Computed values

[PBEsol] BaAl2S2Se2 [Cccm], As substituting for S, 1 in 8: total spin moment per cell = 1 Bohr magnetons, highest spin magnetic moment among all atomic sites = 0.363 Bohr magnetons
[r²SCAN+D4] SiSSe [Cmmm, #65], As_Se center, substitution level 1/16: total spin moment per cell = 1 Bohr magnetons, highest spin magnetic moment among all atomic sites = 0.405 Bohr magnetons
[r²SCAN] CsAlSe₂ [Ama2, #40], Si_Al center, substitution level 1/8: total spin moment per cell = 1 Bohr magnetons, highest spin magnetic moment among all atomic sites = 0.242 Bohr magnetons
[r²SCAN+D3(BJ)] α-BiI, Sn_Bi center (site 2 of 4), 6.25% Sn-doped: total spin moment per cell = 1 Bohr magnetons, highest spin magnetic moment among all atomic sites = 0.261 Bohr magnetons
[PBEsol] La₃CuGeS₇ [P6₃, #173], P_S center (site 2 of 3), substitution level 1/14 (remark: doubtful: the moment doesn't fit the electron count, so bands are partly filled on this k-mesh): total spin moment per cell = 0.724 Bohr magnetons, highest spin magnetic moment among all atomic sites = 0.178 Bohr magnetons
[LDA] Cs2CaMnF6 [Fm-3m], neutral F vacancy, 30-atom cell (remark: doubtful: the moment doesn't fit the electron count, so bands are partly filled on this k-mesh): total spin moment per cell = 14.62 Bohr magnetons, highest spin magnetic moment among all atomic sites = 4.858 Bohr magnetons
[PBEsol] Mn23C6 [Fm-3m] (remark: doubtful): total spin moment per cell = 11.12 Bohr magnetons, highest spin magnetic moment among all atomic sites = 1.833 Bohr magnetons
[r²SCAN] PbSnO₃ [R3̄c, #167], In_Sn center, substitution level 1/6: total spin moment per cell = 1 Bohr magnetons, highest spin magnetic moment among all atomic sites = 0.125 Bohr magnetons
[LDA] fergusonite LuNbO₄ [C2/c, #15], Re_Lu center, substitution level 1/4: total spin moment per cell = 2 Bohr magnetons, highest spin magnetic moment among all atomic sites = 1.610 Bohr magnetons
[WC] NaC [Immm, #71], Ba_Na center, substitution level 1/16 (remark: doubtful): total spin moment per cell = 0.479 Bohr magnetons, highest spin magnetic moment among all atomic sites = 0.070 Bohr magnetons
[r²SCAN] kesterite Cu₂ZnGeTe₄, Mn_Zn center, substitution level 1/4: total spin moment per cell = 5 Bohr magnetons, highest spin magnetic moment among all atomic sites = 4.406 Bohr magnetons
[LDA] VPt3S8 [P-3m1], Bi substituting for Pt (site 1 of 2), 1 in 9 (remark: doubtful): total spin moment per cell = 3.404 Bohr magnetons